Task: estimate the optB88-vdW//rev-vdW-DF2 result for atomic H adsorbed on Ru(10-15) precovered with 2.4 Me-amd per nm² (1.69 nm² cell, Me-amd: N,N'-dimethylacetamidinate) (remark: the same calculation in rev-vdW-DF2 missed its lab check on clean surfaces; the clean surface's cell may differ in width).
Answer: ΔΔE_ads vs. clean surface (positive = weaker binding) 0.08 eV